First-principles data

rev-vdW-DF2 gives the band of the O-H stretch of weakly hydrogen-bonded OH bonded to Si (the higher in wavenumber of 2 such; one mode per cell) at the reacting site before the step O-HfI3* + H2O → O-HfI2(OH)* + HI (earlier: HfI4 binds at O-H and loses I as HI) on α-cristobalite SiO2(101) with 4.9 single silanols per nm² (1.6 nm² cell) (remark: not checked against measurements) a surface-normal component of the infrared intensity per cell of 1.9 km/mol. DFT-r2SCAN predicts that an O atom (bonded to 1 In, 1 Ga and 1 Zn; 3.23 Å from the defect) at interstitial H (charge -1; as a hydroxyl; nearest metals Ga at 2.3 Å, Ga at 2.6 Å, Zn at 2.6 Å, Ga at 2.7 Å and In at 2.9 Å) in amorphous phase of In-Ga-Zn-O with 3:2:1 cation stoichiometry (remark: such values missed their lab check; a learned potential made the glass; it may ionize in a larger cell; metals trap two of the electrons, and in HSE06 such forms are almost never as stable as charge +1) has an electric quadrupole coupling constant C_Q of the O-17 nucleus of -3.91 MHz and a quadrupolar asymmetry parameter η$_{Q}$ of 0.52. HSE06 on r²SCAN geometries predicts that a Ga atom (bonded to 5 O; 2.60 Å from the defect) at an O vacancy holding two H (charge +2; as one H on metal and a hydroxyl; the missing O was bonded to 3 Ga; nearest metals Ga at 1.9 Å, Ga at 2.0 Å, Ga at 2.4 Å, In at 3.3 Å and Ga at 3.3 Å) in a-In-Ga-O (cation ratio In:Ga = 1:1) (remark: such values missed their lab check; a learned potential made the glass) has a quadrupole interaction constant C_Q of the ⁷¹Ga nucleus of 18.3 MHz. DFT-r2SCAN gives GaP:Ge (F-43m, [Ge] = 1.5×10²¹ cm⁻³, 6.25% of the Ga sublattice) (periodically doped with neutral impurities, r2SCAN cell parameters from before doping, excluding SOC) (remark: not checked against measurements; the sampled k-points may miss some valleys) an ε$_{F}$ − ε$_{c}$ for the undoped host with a jellium background at matched electron concentration of 0.313 eV. r²SCAN+rVV10//rev-vdW-DF2 gives CH$_{3}$O adsorbed on the θ-phase CuAl$_{2}$ (101) surface, Al/Cu-terminated (A = 1.41 nm²) (remark: not checked against measurements) a ΔE$_{f}$ per adsorbate at θ = 0.7 nm⁻² (ref. CH$_{4}$(g), H$_{2}$O(g), H$_{2}$(g)) of -0.22 eV and a ΔE$_{f}$ per adsorbate at θ = 7.1 nm⁻² (ref. CH$_{4}$(g), H$_{2}$O(g), H$_{2}$(g)) of -0.15 eV. PBEsol on r²SCAN+rVV10 geometries gives a vacuum-separated ZrO$_{2}$ (001) slab containing 6 cation planes and constructed from the antipolar orthorhombic structure (space group Pbca) (indexing cell: 10.1 × 5.3 × 5.1 Å, surfaces: bare, defects per 53 Å² cell: 2 Al_Zr and 1 V_O, dopant position: outermost cation layer) (remark: the same calculation in r2SCAN+rVV10 missed its lab check; the doped film is only metastable with the dopants in the middle; includes a rearrangement of a face with the dopants in the middle) an Al segregation energy with respect to the middle of the slab (negative values favor segregation) of -1.023 eV per Al. HSE06 on r²SCAN+rVV10 geometries gives rocksalt-structured ZnO with substitutional Ti (4.17% of cation sites) and charge-compensating cation vacancies (4.17% of cation sites) (0 GPa, Zn$_{44}$Ti$_{2}$O$_{48}$ quasirandom supercell, single configuration) (remark: this method missed its lab check) a computed band gap (counting any defect levels) of 2.94 eV. binary-encounter-Bethe (BEB) theory on G0W0 levels//ωB97X-D3(BJ) predicts that gaseous SiCl(NH2) (name: amidochlorosilicon) (remark: not checked against measurements) has an electron energy at the ionization cross section maximum of 66 eV. binary-encounter-Bethe (BEB) theory on G0W0 levels//ωB97X-D3(BJ) predicts that gaseous TiH(iPr)3 (name: hydridotriisopropyltitanium) (remark: not checked against measurements) has an electron-impact ionization rate constant (Maxwellian EEDF, T$_{e}$ = 2 eV) of 1.1e-15 m³/s, an electron-impact ionization rate constant (Maxwellian EEDF, T$_{e}$ = 3 eV) of 7.8e-15 m³/s, an electron-impact ionization rate constant (Maxwellian EEDF, T$_{e}$ = 5 eV) of 4.8e-14 m³/s and an electron-impact ionization rate constant (Maxwellian EEDF, T$_{e}$ = 10 eV) of 2.4e-13 m³/s. r²SCAN+rVV10 on rev-vdW-DF2 geometries predicts that an ordered monolayer of the carboxylic acid C3H6O2 (R-COOH → RCOO* + ½ H2, R = ethyl) on clean Ir(111) (remark: this kind of calculation missed its lab check) has a molecular areal density of lowest energy per molecule (candidates 3.93, 4.49 and 5.24) of 4.49 molecules/nm². DFT-r2SCAN gives an O atom (neighbours Ga at 1.85 Å (which has 4 O), Zn at 1.91 Å (4 O), In at 2.18 Å (6 O)) in amorphous In-Ga-Zn oxide (In:Ga:Zn = 1:2:1) (defect-free, quenched sample 8) (remark: not checked against measurements; a learned potential made the glass) an initial-state chemical shift of the O 1s binding energy from its mean in the defect-free film of -0.07 eV. HSE06 on r²SCAN geometries predicts that an excess Ni atom in non-crystalline Zr$_{2}$Al$_{2}$O$_{7}$ (charge state +2, averaged over cells) (remark: not checked against measurements; a learned potential made the glass) has an effective migration barrier over 10 Å, measured from the lowest site of 2.68 eV. ωB97M-V/SMD//B3LYP-D4 predicts that the aqueous cleavage of the Si-O bond of Si(CH2OH)(OH)2-OSiH3 (a cluster model of a low-k film or a silane's monolayer) by HF (3 further explicit waters, etchant at 1 mol/L, associative path) (remark: this method missed its lab check; the change with temperature is unreliable) has a largest free energy barrier at 80 °C measured from the reactants or any preceding minimum of 63.3 kJ/mol and a log10 of the per-bond transition state theory rate in s⁻¹ at 80 °C in 1 M etchant of 3.5. rev-vdW-DF2//r²SCAN+rVV10 gives the removal of one surface atom as Ta(g) on Cl-covered Ta(110) at a coverage of 4.3 Cl atoms/nm², starting from the clean surface (cell area 0.92 nm²) (remark: not checked against measurements; an upper bound) a removal energy of the most easily removed site found, with surface species providing any ligands of 9.35 eV. PBEsol on rescaled r²SCAN geometries predicts that a freestanding 1.28-nm-thick (0001)-oriented thin film of hexagonal tungsten carbide (WC) (No. 187) (conduction along [1-100] at 300 K, ordered array of 6.8 oxygen adatoms per nm² on the upper face of 9 atomic layers ending in tungsten on both sides) (remark: not checked against measurements) has a ballistic conductance per unit width at E − E$_{F}$ = -0.2 eV of 6.18 G₀/nm, a ballistic conductance per unit width at E − E$_{F}$ = -0.1 eV of 6.21 G₀/nm, a ballistic conductance per unit width at E − E$_{F}$ = +0.1 eV of 5.74 G₀/nm and a ballistic conductance per unit width at E − E$_{F}$ = +0.2 eV of 5.89 G₀/nm. r²SCAN+rVV10 gives the reaction AlMe3 → AlMe2* + Me* (dissociative adsorption) on bare Cu2O(111) (simulation cell of area 1.24 nm²) (remark: the reference surface relaxed to a lower form) a computed thin-slab band gap including surface states before the reaction of 0.86 eV and a computed E$_{LUMO}$ − E$_{HOMO}$ of the thin slab with the products on the surface (surface states counted) of 0.76 eV. DFT-r2SCAN predicts that monoclinic (P21/c) ZrO$_{2}$ with Y on 6.25% of cation sites and H on 3.12% of anion sites (0 GPa, Zr$_{30}$Y$_{2}$O$_{62}$H$_{2}$ quasirandom supercell, single configuration) (remark: not checked against measurements) has a mean electronic dielectric constant of 4.79. HSE06 on r²SCAN geometries gives an H atom (of a hydroxyl; nearest O at 1.011 and 1.57 Å; its O has Ga at 1.93 Å (which has 6 O), In at 2.08 Å (5 O)) at an O vacancy holding two H (charge +2; as one H on metal and a hydroxyl; the missing O was bonded to 2 In and 2 Ga; nearest metals Ga at 1.8 Å, Ga at 1.9 Å, In at 2.7 Å, In at 3.2 Å and Ga at 3.5 Å) in a-In-Ga-O (cation ratio In:Ga = 2:1) (remark: such values missed their lab check, which had only other elements; a learned potential made the glass; includes a lasting rearrangement of the glass) a NQCC C_Q for ²H of 0.165 MHz and a quadrupolar asymmetry parameter η$_{Q}$ of 0.09. DFT-r2SCAN predicts that the Cu$_{i}$–Al$_{Hf}$ complex in baddeleyite-type hafnium oxide (charge state 0) has an O Bader charge (one atom, 3.1 Å from the defect center) of -1.30 e, a Hf Bader charge (one atom, 3.1 Å from the defect center) of 2.64 e, a Hf Bader charge (one atom, 3.3 Å from the defect center) of 2.66 e, a mean Bader charge per atom for 2 Hf atoms lying 3.4 Å from the defect center of 2.65 e, a Hf Bader charge (one atom, 3.5 Å from the defect center) of 2.64 e and a Hf Bader charge (one atom, 3.6 Å from the defect center) of 2.66 e. DFT-r2SCAN gives an added N atom (bonded to 3 Ti at 2.08 to 2.26 Å and 2 Hf at 2.09 to 2.25 Å; 1.5 Å outside the electrode's outer plane that the polarization points towards) at N on O's site (1.5 Å outside the electrode's outer plane that the polarization points towards) in a stack of orthorhombic-phase Hf$_{0.5}$Zr$_{0.5}$O$_{2}$ with TiN(111) top and bottom electrodes and 5.6 O atoms added per nm² (remark: one small model of the interface; the oxide has a head-to-head domain wall) a ground-state Bader charge of N of -1.84 e. r²SCAN on HSE06 geometries predicts that the V$_{O}$–N$_{O}$ complex in magnesium oxide (MgO) (charge +2, spin 1/2, about C2 symmetry, nucleus: O with 6 Mg at 2.07 to 2.17 Å, 2.9 Å from the atom with the most spin, mean of 2 alike) (remark: in a test radical the isotropic part was over 25% off the all-electron value) has an isotropic hyperfine parameter a for ¹⁷O of -4.35 MHz and an anisotropic ¹⁷O hyperfine coupling constant b (A∥ = a + 2b) of -4.20 MHz. LAK on r²SCAN geometries gives an O atom (bonded to 2 Ga and 1 Zn; 2.75 Å from the defect) (the higher in coupling of 2 such) at an O vacancy (charge 0; the missing O was bonded to 3 Ga; nearest metals Ga at 1.4 Å, Ga at 1.6 Å, Ga at 2.0 Å, Zn at 3.4 Å and Ga at 3.5 Å) in a-Ga-Zn-O (cation ratio Ga:Zn = 2:1) (remark: such values missed their lab check; a learned potential made the glass) an electric quadrupole coupling constant C_Q of the O-17 nucleus of 5.16 MHz. r²SCAN+rVV10//rev-vdW-DF2 gives H$_{2}$* → 2 H* on Al/Sc-terminated Al$_{3}$Sc(111) with 8.6 Cl atoms per nm² preadsorbed (A = 1.16 nm²) (remark: the same calculation in rev-vdW-DF2 missed its lab check on clean surfaces' barriers) an E$_{TS}$ − E$_{IS}$, with the adsorbed reactant as initial state of 0.44 eV, a reverse activation barrier from the separately adsorbed products of 1.16 eV and a TS energy vs. gas-phase reactant of 0.39 eV. G0W0@ωB97X-D3(BJ)//ωB97X-D3(BJ) gives gaseous POI2 (name: diiodooxophosphorus) (remark: not checked against measurements) an electron binding energy of occupied level 7, numbered downward from the highest with degenerate levels taken together of 11.0 eV, an electron binding energy of occupied level 8, numbered downward from the highest with degenerate levels taken together of 11.1 eV, an electron binding energy of occupied level 9, numbered downward from the highest with degenerate levels taken together of 11.3 eV, an electron binding energy of occupied level 10, numbered downward from the highest with degenerate levels taken together of 11.6 eV, an electron binding energy of occupied level 11, numbered downward from the highest with degenerate levels taken together of 13.3 eV and an electron binding energy of occupied level 12, numbered downward from the highest with degenerate levels taken together of 14.0 eV.